Computed values

Formula  Symmetry  Method  λ
TiZn7  Fm-3m  linear response in PBEsol  0.46
SrRhIr  Imma  linear response in PBEsol  2.15
Ti<sub>3</sub>Re<sub>3</sub>BeSi<sub>2</sub>  P-62m  linear response in PBEsol  0.47
CaYIr<sub>4</sub>  F-43m  linear response in PBEsol  1.27
Sc<sub>2</sub>TaWC<sub>4</sub>  R-3m  linear response in PBEsol  0.81
Ag<sub>3</sub>Sb  Pmm2  linear response in PBEsol  0.61
Lu<sub>2</sub>S  P-3m1  linear response in PBEsol  0.35
Heusler ScPd<sub>2</sub>Al  Fm-3m  linear response in PBEsol  0.51
Ba2PdCd  Amm2  linear response in PBEsol  0.42
MgHfSb  I4/mmm  linear response in PBEsol  0.23
RaAgO2  P4/mmm  linear response in PBEsol  0.29
ScAgHg<sub>2</sub>  Fm-3m  linear response in PBEsol  0.53
Tc<sub>2</sub>BeSi<sub>2</sub>  I4/mmm  linear response in r²SCAN  1.56
LuScS<sub>2</sub>  Pmmn  linear response in PBEsol  0.78
NaCaPdH<sub>6</sub>  F-43m  linear response in PBEsol  0.49
ordered BaCd<sub>0.5</sub>Zn<sub>0.5</sub>  Fm-3m  linear response in PBEsol  0.50
YMgSn  I4/mmm  linear response in r²SCAN  0.20
Sr<sub>2</sub>Hg  P4/mmm  linear response in PBEsol  0.22
Ti<sub>3</sub>B<sub>4</sub>  Immm  linear response in r²SCAN  0.22
BaPdCd  P6<sub>3</sub>/mmc  linear response in PBEsol  0.31
BaPdSi<sub>3</sub>  I4mm  linear response in r²SCAN  0.61
Mg<sub>2</sub>IrH<sub>3</sub>  P4/mmm  linear response in r²SCAN  0.28
La<sub>2</sub>NiPd<sub>5</sub>  P4/mmm  linear response in PBEsol  0.15
RbReO<sub>3</sub>  Pm-3m  linear response in PBEsol  0.19